MACE-MPA-0 (machine-learned potential) run on Hf3Ru2CoAs3 (space group Amm2), -0.75% biaxial strain in the (001) plane finished: total energy per atom referenced to zero strain = 1.836 meV per atom, average in-plane stress (tensile positive) = -2.505 GPa
PET-OMAD-S (machine-learned potential) run on ordered GeS0.5Se0.25Te0.25 (space group Cm), uniaxial strain ∥ [001]: +1.5% finished: total energy per atom referenced to zero strain = 0.817 meV per atom, axial stress under uniaxial loading (tensile positive) = 0.833 GPa